Simulation summary

TaWS2Te2 in P3m1 / r2SCAN+D3(BJ) / volume: 22.0 Å³/atom
CsNaMnH6 in F-43m, #216 / MACE-MPA-0 (machine-learned potential) / volume: 16.9 Å³/atom